Simulation summary

Crystal & Symmetry & Case & Method & Remark & Result \\
\hline
gaseous H2CS⁻ & - & doublet, anion of: thioformaldehyde & ωB97X-D3(BJ) & - & ω$_{harm}$ (mode 1 of 6, numbered by increasing wavenumber) 318 1/cm; ω$_{harm}$ (mode 2 of 6, numbered by increasing wavenumber) 898 1/cm; ω$_{harm}$ (mode 3 of 6, numbered by increasing wavenumber) 946 1/cm; ω$_{harm}$ (mode 4 of 6, numbered by increasing wavenumber) 1436 1/cm; ω$_{harm}$ (mode 5 of 6, numbered by increasing wavenumber) 3085 1/cm; ω$_{harm}$ (mode 6 of 6, numbered by increasing wavenumber) 3158 1/cm \\
interstitial C at the coincidence interface of RuAl(110) with Ta-terminated WC-type TaN(0001) & - & one solute atom per 1.51 nm², matched at 6:10 surface cells, rotated by 24.7°, TaN strained by 1.6% and -0.5% & RPBE & the same calculation in r2SCAN missed its lab check; an idealized interface, with no sites tried inside the TaN; a lower, rearranged form isn't counted; the conductor would break within itself first & Δ(2γ_int) per solute atom in the Rice-Wang model, solute on the TaN fracture surface (negative = embrittling) -0.41 eV \\
gas-phase protolysis Rh(acac)3 + CH3OH → Rh(CH3O)(acac)2 + Hacac & - & Hacac: acetylacetone (enol), acac: acetylacetonate & r²SCAN-D4//ωB97X-D3(BJ) & the same calculation in ωB97M-V missed its lab check on activation energies; the saddle lies below the separated products & ΔH‡ (298 K, singlet path, vs. separated reactants) 64.2 kJ mol⁻¹ \\
monoclinic HfO$_2$ & P2$_1$/c, no. 14 & interstitial Ag (Ag$_{i}$), μ$_{tot}$(q = +1) = 0 μB, μ$_{tot}$(q = 0) = 1 μB & HISS & one charge is never the lowest (negative U); from an extrapolated curve; such values missed their lab check & structural relaxation energy of the q = 0 state from the atomic positions of the q = +1 state 1.00 eV; Huang–Rhys factor S for relaxation in charge state 0 from the geometry of charge state +1 27 \\
reaction HI* → H* + I* on Mo/N-terminated β-Mo2N(001) & - & - & RPBE//rev-vdW-DF2 & - & activation energy (E$_a$) relative to the adsorbed reactant state 0.23 eV; transition-state energy referenced to the vapour-phase reactant 0.07 eV \\
(11$\bar{2}$0)-oriented 180° domain wall in AlN with the wurtzite structure & - & armchair IDB, ε$_{11}$ = ε$_{22}$ = +2% (3 = polar axis) & r²SCAN+rVV10 & this method missed its lab check & excess length normal to the domain wall 4 pm \\
(110) face of bare tungsten & - & ordered monolayer of the thiol C6H6S (R-SH → RS* + ½ H2, R = phenyl), packing density 3.54 molecules/nm², 1 per supercell & rev-vdW-DF2 & - & average number of bonds formed with the substrate 3 per molecule; avg. bond length, adsorbate S to substrate W 2.50 Å \\
decomposition of adsorbed Al(CH$_3$CH(CH$_2$)CH$_3$)Cl to surface-bound Al(CH$_3$CH(CH$_2$)CH$_3$) and an adsorbed chlorine atom on the Al/Sc-terminated (111) surface of Al$_3$Sc & - & - & optB88-vdW//rev-vdW-DF2 & the same calculation in rev-vdW-DF2 missed its lab check & activation energy (E$_a$) relative to the adsorbed reactant state 0.17 eV \\
gas-phase dissociative electron attachment e⁻ + ZnMe2(NCMe) → ZnMe(NCMe) + CH3⁻ & - & NCMe: acetonitrile & B2GP-PLYP-D3(BJ)//ωB97X-D3(BJ) & not checked against measurements & reaction threshold energy from thermochemistry at 0 K 3.14 eV \\
amorphous InGaZnO$_4$ & - & O atom (bonded to 1 In, 2 Ga and 2 Zn; 3.25 Å from the defect) at interstitial H (charge +1; as a hydroxyl; nearest metals Zn at 2.3 Å, In at 2.5 Å, Zn at 2.6 Å, Ga at 2.6 Å and Zn at 2.8 Å) & HSE06 on r²SCAN geometries & such values missed their lab check; a learned potential made the glass & ¹⁷O C_Q 2.40 MHz \\
gas-phase reaction Pt(CO)3(py) → Pt(CO)3 + pyridine & - & py: pyridine & PBE0-D3(BJ) & - & Pt-L bond length in the reactant (L = leaving ligand, bound through N) 2.458 Å; overall Wiberg-Mayer bond order between the leaving ligand and the rest of the complex 0.11; relaxed force constant (1/compliance constant) of the scissile bond 22 N/m; Q$_{Bader}$(L), L = leaving ligand, reactant geometry 0.11 e; electronic dissociation energy to unrelaxed fragments 54 kJ mol⁻¹ \\
LaF$_3$(0001) facet & - & reaction La* + 3 F* + SiCl4(g) → La vacancy + LaF2Cl(g) + SiFCl3(g) at a top La atom (originally bonded to 9 F), periodic surface cell, 1.33 nm² in area & r²SCAN+rVV10 & this method missed its lab check on which materials etch & overall ΔE per removed atom 5.76 eV \\
single Cl-for-O substitution in an amorphous oxide with cation composition In:Ga:Zn = 3:1:1 & - & at an O site with original bond lengths of 1.85 and 1.95 Å (Ga–O) and 2.16 Å (In–O) & hybrid DFT (HSE06) & a learned potential made the glass; not checked against measurements; one site in one model & (1-/1+) CTL below the CBM -1.60 eV \\
gaseous TaCl3(OtBu) & - & name: (tert-butoxo)trichlorotantalum & PBE0-D3(BJ)//ωB97X-D3(BJ) & not checked against measurements & ionisation energy (vertical) 7.01 eV; adiabatic ionization energy (AIE) 6.15 eV; EA (vertical) 0.76 eV; AEA 1.34 eV; vertical photodetachment energy of the anion 2.17 eV \\
amorphous SiO$_2$ with 4.1 OH/nm² & - & reaction O-[C6H15Si]* + MoCl5 → O-MoCl4* + [C6H15Si]Cl at a full inhibitor layer of butyl(dimethylamino)dimethylsilane (bound by SiMe2(nBu)(NMe2) + H* → SiC6H15* + C2H7N; 2.1 per nm²), 1.45 nm² of surface per supercell & optB88-vdW//r²SCAN+rVV10 & not checked against measurements; one patch of a glass that a learned potential made; the slab has a lower form & reaction energy from the separated reactants to the adsorbed products 0.53 eV \\
the gas-phase dissociative electron attachment e⁻ + In(OMe)2 → In(OMe) + OCH3⁻ & - & - & PBE0-D3(BJ)//ωB97X-D3(BJ) & not checked against measurements & reaction threshold energy from thermochemistry at 0 K -0.32 eV \\
substitutional Mg on Co sites at the Σ11 (113)[1$\bar{1}$0] STGB in fluorite CoSi$_2$ & - & areal solute density 2.13 atoms/nm² & PBEsol + Landauer transport & the same calculation in r2SCAN missed its lab check on pure metals' clean boundaries; may not be converged & segregation-induced change in GB specific resistance -0.26 fΩ m²; RA product 1.61 fΩ m²; R̄ 56.6 %; area-normalised Landauer conductance, G/A 0.3511 ×10¹⁵ S/m² \\
La-doped layered hexagonal Al$_{0.67}$Sc$_{0.33}$N (16.7% of cation sites, layers held flat) & - & -2% biaxial strain relative to the wurtzite phase's (0001) plane, one Al$_{24}$Sc$_{16}$La$_8$N$_{48}$ SQS cell & DFT (r2SCAN) & not checked against measurements & lattice parameter a 3.354 Å; lattice constant c 5.143 Å \\
single gas-phase pair of neutral Ne and Cs atoms & - & spin treatment: unrestricted, state: lowest found & scalar-relativistic r²SCAN & - & number of unpaired electrons (n$_α$ − n$_β$) at r = 2.2 Å 1; number of unpaired electrons (n$_α$ − n$_β$) at r = 2.4 Å 1; number of unpaired electrons (n$_α$ − n$_β$) at r = 2.6 Å 1; number of unpaired electrons (n$_α$ − n$_β$) at r = 2.8 Å 1; number of unpaired electrons (n$_α$ − n$_β$) at r = 3 Å 1; number of unpaired electrons (n$_α$ − n$_β$) at r = 3.25 Å 1 \\
initially bare InP(110), after adsorbing 4.1 Cl per nm² & - & reaction 1/2 Cl2(g) → Cl(surface), 1.47 nm² cell & HSE06//r²SCAN+rVV10 & r2SCAN+rVV10 missed its lab check on metals; a rebuilt layer, which a real surface needn't reach & integral reaction energy at this coverage, averaged from zero coverage -1.79 eV; ΔE$_r$ averaged over the coverage interval starting at 2.7 nm⁻² and ending at this coverage -2.09 eV \\
Pca2₁ ZrO$_2$ with 3.12% Si on the cation sites & - & zero stress, one Zr$_{31}$SiO$_{64}$ SQS supercell, coherent switching path through the t-phase & DFT-LDA & not checked against measurements & polarization switching barrier 16.1 meV per formula unit; energy difference between the reversed and initial states at fixed dopant positions 0.2 meV per formula unit; switched charge density along c divided by two (P$_s$) 51.3 μC cm⁻² \\
wurtzite OZn & - & Bi substituting for Zn (Bi$_{Zn}$), lowest-energy structure taken separately for each charge & hybrid DFT (HSE06) & not checked against measurements & algebraically smallest eigenvalue of P$_{ij}$, the elastic dipole tensor, in the +1 charge state with E$_F$ at the valence-band edge (positive if the crystal expands) 12.4 eV; intermediate principal value of the elastic dipole tensor (positive = expansive) for charge state +1, Fermi level at the VBM 13.9 eV; most positive principal value of the elastic dipole tensor for charge state +1, Fermi level pinned at the VBM (positive for an expansive defect) 13.9 eV \\
pair of bare W(110) and, as its reference, amorphous HfO$_2$ with 6.7 OH/nm² & - & initial uptake of tetrakis(tert-butoxo)hafnium after the inhibitor butanal (100 Pa; a full layer wherever it stays), precursor gas at 10 Pa & transition-state theory on r²SCAN+rVV10 (no better than guessing on published processes) & this method missed its lab check on sticking probabilities; first steps on ideal surfaces, not a film's selectivity; one patch of a glass that a learned potential made; this approach missed its lab check on selectivity; uptake on HfO2 is rough; uptake on W(110) may be too high & log10 uptake rate on W(110) minus log10 uptake rate on HfO$_2$ at 150 °C -30.3; log10 uptake rate on W(110) minus log10 uptake rate on HfO$_2$ at 250 °C -26.7; log10 uptake rate on W(110) minus log10 uptake rate on HfO$_2$ at 350 °C -24.1 \\
the Σ3 (55-1)/(117)[1-10] asymmetric tilt grain boundary in rock-salt TaC & - & - & DFT (PBEsol) & not checked against measurements; a lower structure may exist & specific grain boundary energy 1.742 J/m^2 \\